monoclinic O$_{12}$Rb$_{4}$SbTa$_{3}$ in C2; G0W0 with spin-orbit coupling; calculated bandgap energy 5.85 eV
HfTiO4 in P2/c; HSE; calculated smallest direct band-gap energy E$_{g}$,dir 4.98 eV
tetragonal AlAs$_{2}$Rb in P4$_{2}$/mnm; r2SCAN+rVV10; magnetic moment 0.00 Bohr magnetons per atom
trigonal Br$_{6}$CdMn$_{2}$ in P$\bar{3}$1m; r2SCAN+U+rVV10; electron effective mass 0.45 m₀
tetragonal BiSbTh$_{2}$ in P4/mmm; r²SCAN; magnetic moment 0.00 Bohr magnetons per atom
MgZnTh2N4 in Pmma; r²SCAN; calculated density 9.02 g cm⁻³; cohesive energy 5.51 eV atom⁻¹
Ac2IrTl4In4 in P4/mmm; linear response in PBEsol; dimensionless e-ph coupling constant 0.43
rhombohedral CF$_{2}$Ti$_{2}$ in R$\bar{3}$m; r2SCAN+rVV10; spectral bandwidth of optical hyperbolicity 1.54 eV; C* (CIE L*C*h) 17; L* value 69; colour coordinate a* 1; CIE b* 17; smallest eigenvalue of the plasma frequency tensor 0.09 eV